At the HSE06 level, an N atom (bonded to 3 Ga at 1.86 to 1.87 Å; 5.6 Å from the defect's centre; 0.8 Å into the Al0.25Ga0.75N from the interface at the N face (000-1) of Al0.25Ga0.75N) at an N vacancy (charge -1; 1.4 Å into the amorphous Si3N4 from the interface at the N face (000-1) of Al0.25Ga0.75N) in a stack of polar-oriented Al0.25Ga0.75N with Si3N4 overlayers (remark: one small model of the interface) shows a ground-state IAO charge of N of -0.92 e.
At the HSE06 level, an N atom (bonded to 3 Si at 1.74 to 1.76 Å; 5.9 Å from the defect's centre; 0.8 Å into the amorphous Si3N4 from the interface) at a Si vacancy with added 2 H (charge 0; 4.3 Å into the Si from the interface) in a stack of Si3N4 layer on the (001) surface of silicon (remark: one small model of the interface) shows a ground-state IAO charge of N of -1.11 e.